Computed values

At the MACE-MPA-0+D3(BJ) (machine-learned potential) level, orthorhombic Al3InO4 (space group Amm2, #38) (remark: doubtful: the cell and its end members may not have kept one structure) shows an energy of mixing from InO and AlO in the I4/mmm structure of 6.675 meV/atom.